First-principles data

Calculations on a Ga atom (bonded to 4 O; 3.10 Å from the defect) at an O vacancy holding one H (charge +1; as H on metal; the missing O was bonded to 3 Ga; nearest metals Ga at 1.8 Å, Ga at 2.2 Å, Ga at 2.3 Å, Ga at 3.1 Å and Ga at 3.6 Å) in glassy Ga2O3 with r2SCAN (remark: not checked against measurements; a learned potential made the glass; without the cell's charged background, about 0.2 eV higher per unit of positive charge; with the core hole its sign may differ) yield a Ga 1s BE shift (initial state only) vs. mean Ga BE of the defect-free film of 0.03 eV and an initial-state gallium 1s core-electron binding energy minus that of the same atom without the defect of 0.01 eV.
Calculations on an In atom (neighbours O at 2.09, 2.10, 2.11, 2.17 and 2.48 Å; H at 1.87 Å; nearest metal Zn at 3.21 Å; 1.87 Å from the defect) at an O vacancy holding two H (charge 0; as two H on metals; the missing O was bonded to 3 In and 1 Zn; nearest metals In at 2.0 Å, In at 2.1 Å, In at 2.4 Å, Zn at 2.7 Å and In at 3.3 Å) in amorphous InZnO_x (In/Zn = 2/1) with LAK ΔSCF on r2SCAN geometries (remark: not checked against measurements; a learned potential made the glass) yield an In 3d chemical shift in binding energy, referenced to the average of all In sites in the defect-free film of -0.59 eV.
With B2GP-PLYP-D3(BJ)//ωB97X-D3(BJ), we obtain for the gas-phase dissociative electron attachment e⁻ + Hf(allyl)(NMe2)3 → Hf(allyl)(NMe2)2 + NMe2⁻ (remark: not checked against measurements) an Eth (thermochemical, 0 K) of 3.18 eV.
With HSE06, we obtain for Cl on C's site next to vanadium (V, which isn't a vacancy) on Si's site in 4H-SiC (P63mc) (in its lowest form at each charge) (remark: the spin is unsure; not checked against measurements) a lowest eigenvalue of the elastic dipole tensor in charge state +1, with the Fermi level at the VBM (positive for lattice expansion) of 9.7 eV, an intermediate principal component of the defect elastic dipole in charge state +1, Fermi energy at the valence-band maximum, positive for a defect that expands the host of 26.9 eV and an elastic dipole tensor, max. principal value (q = +1, EF at VBM, > 0 for expansion) of 28.7 eV.
With r2SCAN, we obtain for an O atom (bonded to 1 Ga and 3 Zn; 3.42 Å from the defect) at interstitial H (charge -1; as a hydroxyl; nearest metals Zn at 2.6 Å, Zn at 2.6 Å, Zn at 2.6 Å, Ga at 2.6 Å and Zn at 2.8 Å) in amorphous 1:3:6 indium-gallium-zinc oxide (remark: not checked against measurements; a learned potential made the glass; it may ionize in a larger cell; metals trap two of the electrons, and in HSE06 such forms are almost never as stable as charge +1; includes a lasting rearrangement of the glass; without the cell's charged background, about 0.2 eV higher per unit of positive charge; with the core hole its sign may differ) an O 1s BE shift (initial state only) vs. mean O BE of the defect-free film of 0.23 eV and an initial-state oxygen 1s core-electron binding energy minus that of the same atom without the defect of -0.34 eV.
With r2SCAN, we obtain for an In atom (neighbours O at 2.03, 2.09, 2.12 and 2.39 Å; H at 1.80 Å; nearest metal Zn at 3.25 Å; 1.8 Å from the defect) at an O vacancy holding two H (charge 0; as two H on metals; the missing O was bonded to 2 In, 1 Ga and 1 Zn; nearest metals Zn at 2.1 Å, Ga at 2.1 Å, In at 2.2 Å, In at 2.3 Å and In at 3.4 Å) in amorphous In-Ga-Zn oxide (In:Ga:Zn = 5:1:3) (remark: such values missed their lab check, which had only other elements; a learned potential made the glass) a C_Q(¹¹⁵In) of -159 MHz and an electric-field-gradient (EFG) asymmetry η of 0.49.
With r2SCAN+rVV10, we obtain for the band of the symmetric C-H stretch of CH3 bonded to C (6 modes per cell) at the reacting site after the step Si-H* + Mo(NtBu)2(NMe2)2 → Si-Mo(NtBu)2(NMe2)* + HNMe2 on H-terminated Si(100)-(2×1) (one H per dimer atom) (1.2 nm² cell) (remark: the product may have lower forms) a mean bond distance of the stretching bonds of 1.093 Å and a longitudinal interatomic force constant (Cartesian IFC) of the bond of 29.7 eV/Å².
With PBE0-D3(BJ)//ωB97X-D3(BJ), we obtain for the protonolysis reaction SnClF3(g) + HF(g) → SnF4(g) + HCl(g) a molar reaction enthalpy ΔrH at T = 298 K of 41.9 kJ mol⁻¹.
With RPBE, we obtain for a single titanium adatom at a close-packed step of Rh(100) an energy at the lower step edge relative to the terrace of -0.339 eV.
Calculations on the exchange reaction ZrCl4(g) + BBr3(g) → ZrBrCl3(g) + BBr2Cl(g) with transition-state theory with Eckart tunneling on ωB97M-V//ωB97X-D3(BJ) (remark: not checked against measurements) yield a log₁₀ of the second-order rate constant (cm³ molecule⁻¹ s⁻¹) in the infinite-pressure limit at 100 °C of -16.0, a log₁₀ of the second-order rate constant (cm³ molecule⁻¹ s⁻¹) in the infinite-pressure limit at 200 °C of -15.7, a log₁₀ of the second-order rate constant (cm³ molecule⁻¹ s⁻¹) in the infinite-pressure limit at 300 °C of -15.6 and a log₁₀ of the second-order rate constant (cm³ molecule⁻¹ s⁻¹) in the infinite-pressure limit at 400 °C of -15.4.
Calculations on zinc- and tantalum-doped TiO2 anatase (4 Zn and 8 Ta in place of titanium in 12 formula units) (lowest arrangement found, stress-free, space group P-1) with r2SCAN+rVV10 (remark: not checked against measurements) yield a shortest unit-cell edge of 3.857 Å, a middle value of the three lattice constants of 3.876 Å, a largest unit cell length of 10.206 Å, a cell volume per formula unit of 38.13 Å3 and a maximum ionic displacement relative to the ideal sites of 0.29 Å.
Calculations on ZnO (P63mc) with Nb on 1.39% of the Zn sites (5.9×10²⁰ cm⁻³) (periodic array of neutral dopants, at the undoped r2SCAN lattice, site symmetry m) with r2SCAN (remark: not checked against measurements; another form is close in energy, and other methods may prefer it) yield a Δ(EF − E_CBM) on switching on spin-orbit coupling for the pristine host in the rigid-band approximation (RBA) at the same n-type carrier density of 0.001 eV.
With r2SCAN+rVV10, we obtain for a free-standing (-111) film of 6 cation layers cut from monoclinic (P21/c) ZrO2 (with 2 H2O taken up on each face, doped with 2 Gd for Zr and 1 O vacancy per 44 Å² cell, dopants in the middle layers) (remark: not checked against measurements; sensitive to the arrangement of H) an absolute value of the change in the vacuum potential jump on dopant incorporation of 0.47 eV.
With r2SCAN with HSE06 band edges, we obtain for an interstitial cobalt atom in ordered In0.25Al0.75As (P-43m) (an ordered alloy, with the pure elements as reservoirs) (remark: a lower state may be missing; not checked against measurements) a defect formation energy E^f for a mid-gap Fermi level of 1.75 eV and an energetically most favorable charge state, Fermi level halfway between VBM and CBM of 1 e.
With DD-PBE0 on HSE06 geometries, we obtain for aluminum substituting for germanium in alpha-quartz GeO2 (P3121) (charge +1, spin 1, about C2 symmetry, nucleus: Al with 4 O at 1.68 to 1.84 Å, part of the defect, 1.84 Å from the atom with the most spin) (remark: the isotropic part lacks core polarization) a ²⁷Al isotropic hyperfine coupling constant of -25.0 MHz and a ²⁷Al anisotropic hyperfine constant b (A∥ = a + 2b) of -0.82 MHz.
With RPBE//rev-vdW-DF2, we obtain for the reaction Ti(N(CH3)2)2Cl2* → Ti(N(CH3)2)2Cl* + Cl* on Si-terminated C54-TiSi2(111) precovered with 13.9 H per nm² (1.36 nm² cell) (remark: the surface itself rearranges; may include a further rebuilding of the surface; any barrier to entering the layer is left out) a transition-state energy referenced to the vapour-phase reactant of 1.79 eV.
With HSE06, we obtain for tungsten substituting for titanium in rutile (O2Ti) (charge 0, spin 1, about Cs symmetry, nucleus: Ti with 6 O at 1.93 to 2.00 Å, 3.56 Å from the atom with the most spin) (remark: hardly checked against measurements for such a metal; the orbital term is left out, and may be large) an axial component of the ⁴⁷Ti hyperfine tensor, (A∥ − a_iso)/2 of -0.17 MHz.
Calculations on a tantalum–carbon defect pair (Ta_Hf–C_O) in monoclinic HfO2 (P21/c) (charge 0, spin 1/2, on the O site with 4 Hf at a mean 2.20 Å, about C1 symmetry, nucleus: O with 4 Hf at 2.14 to 2.23 Å, 2.75 Å from the atom with the most spin) with HSE06 (remark: this charge is never the stable one) yield an isotropic hyperfine interaction with the oxygen-17 nucleus of -5.29 MHz, a ¹⁷O anisotropic hfi parameter (A∥ − a)/2 of -3.12 MHz, an oxygen-17 quadrupole coupling constant (QCC) of -0.72 MHz, an EFG asymmetry (Vxx − Vyy)/Vzz of 0.41, a N↑ − N↓ in the atom's Voronoi cell of 0.018 electrons and a s-orbital spin population in the atom's PAW sphere of 0.001 electrons.
Calculations on an O atom (bonded to 3 In and 1 Ga; 2.60 Å from the defect) at an O vacancy holding one H (charge -1; as H on metal; the missing O was bonded to 1 In and 2 Ga; nearest metals Ga at 1.8 Å, In at 2.1 Å, Ga at 2.4 Å, In at 3.0 Å and Ga at 3.6 Å) in amorphous InGaO_x (In/Ga = 1/2) with LAK on r2SCAN geometries (remark: such values missed their lab check; a learned potential made the glass; it may ionize in a larger cell; metals trap two of the electrons, and in HSE06 such forms are almost never as stable as charge +1) yield an electric quadrupole coupling constant C_Q of the O-17 nucleus of 2.76 MHz.
Calculations on the removal of one surface atom as NF3(g) on ZrN(100), starting from the clean surface, with 9.5 N per nm² each exchanged for 3 F (0.84 nm² cell) with rev-vdW-DF2//r2SCAN+rVV10 (remark: not checked against measurements; a rebuilt layer, which a real surface needn't reach; an upper bound; its electronic state is in doubt) yield an E_removal (easiest site found, any ligands from the surface) of 17.11 eV.
With harmonic transition-state theory on RPBE//rev-vdW-DF2, we obtain for the reaction SiH3N(CH3)2* → N(CH3)2* + SiH3* on Si-terminated TaSi2(10-12) precovered with 3.9 N(CH3)2 per nm² (1.53 nm² cell) (remark: the barrier may be far too high, as the path may not begin at the reactant's lowest pose; the layer rearranges into a higher form than its reference, and a lower one may exist; a lower path, on which other bonds change too, may exist; may be too fast, as any rise to the separated fragments isn't counted) a log10 of the reactive uptake coefficient at 300 °C, excluding site blocking by the layer of -26.4.
With r2SCAN+rVV10//rev-vdW-DF2, we obtain for the reaction Mo((CH3)3CN)2* → Mo(CH3C(CH2)(CH3)N)((CH3)3CN)* + H* on Mo/Si-terminated tetragonal MoSi2(110) (remark: the same calculation in rev-vdW-DF2 missed its lab check) a barrier height from the adsorbed reactant to the transition state of 1.63 eV.
Calculations on a-Ga-Zn-O (Ga:Zn = 5:1) containing an F_i defect (mean over sites) with HSE06 (relaxed in HSE06) (remark: a learned potential made the glass; not checked against measurements; a lower hop is often missed; one hop doesn't show how mobile it is) yield a lowest F hopping barrier, q = -1 of 0.84 eV.
With LAK on r2SCAN geometries, we obtain for AlN (space group P63mc) doped with 3.0×10²¹ cm⁻³ Ge (6.25% of the Al sublattice) (periodic array of neutral dopants, at the undoped r2SCAN lattice, no spin-orbit coupling) (remark: not checked against measurements; its carriers are neither clearly free nor bound; the conduction band edge is ill-defined) a doping-induced energy shift of the lowest sublevel of the split minority-spin conduction band minimum of -1.025 eV, a weight of the conduction band minimum (CBM) state in its lowest split level, minority spin of 41 %, a shift due to doping of the second-lowest minority-spin level arising from the splitting of the conduction band minimum (CBM) of 0.307 eV and a spectral weight of the second-lowest CBM-derived level (minority spin) of 54 %.